* monoclinic AgCoAs (space group No. 11): r2SCAN+rVV10 magnetic moment 0.07 μB per atom
* ZnNiSb2O5 (space group P-1): r2SCAN+U+rVV10 magnetic moment 0.00 μB per atom
* hexagonal PbAgSc (space group No. 194): r2SCAN (remark: the magnetic order is undecided) magnetic moment 0.00 μB per atom
* monoclinic MoEr2O5 (space group No. 12): r2SCAN (remark: 4f moments left out) magnetic moment 0.00 μB per atom
* orthorhombic AlGa2As3 (space group No. 44): r2SCAN magnetic moment 0.00 μB per atom
* trigonal FeSrBa2N3 (space group No. 147): r2SCAN magnetic moment 0.00 μB per atom
* beta-TaON: HSE06 magnetic moment 0.00 μB per atom
* tetragonal SiB2P2 (space group No. 109): r2SCAN magnetic moment 0.00 μB per atom